Calculations on an Al atom occupying a Cd lattice site (AlCd) (site 5 of 5) in Zn2Cd5S7 (No. 1) (sublattice concentration 1/10) with r2SCAN yield an a-axis length of 4.044 Å, a b lattice parameter of 6.974 Å, a c-axis length of 12.26 Å, a mean dopant–neighbour distance over the 4 closest atoms of 2.296 Å and a ΔV_atom/V_atom of -0.354 %. Calculations on GaAlTe5 (No. 82) with PBEsol yield an average electron effective mass of 0.20 m₀.